r2SCAN meta-GGA gives the recoil ejection of SiF from the surface of Si(111) with one Si-Cl bond per outermost atom, of which 5.2 per nm² are converted to Si-F (entire SiF fragment knocked perpendicularly away from the surface, initially held by 3 Si–Si bonds with its Si atom 2.06 Å lower than the highest atom, lateral cell area 1.15 nm², 0 K) (remark: on a coarse k-mesh that may miss the band edges) a calculated band gap of the slab (before the kick) of 1.35 eV. r2SCAN meta-GGA gives the recoil ejection of Ga(OH) from the surface of GaN(0001), with OH on three in four of the top Ga atoms and H2O on the rest (kick along the outward normal to the group Ga(OH) as a whole, which has 3 Ga-N bonds to the surface and whose Ga lies 2.34 Å below the highest atom, 1.05 nm² cell at 0 K) (remark: on a coarse k-mesh that may miss the band edges) a calculated band gap of the slab (before the kick) of 2.68 eV.